We ran DFT-PBEsol on the Σ19 (32-50) twin boundary in WC-type TaN (remark: not checked against measurements; a lower structure may exist) and found that its interfacial work of separation is 4.57 J/m².
When the (103) twin boundary in monoclinic HfO2 is calculated with DFT-HSE06 (remark: not checked against measurements; a lower structure may exist; may depend on the cell's size), the interfacial work of separation is 2.02 J/m².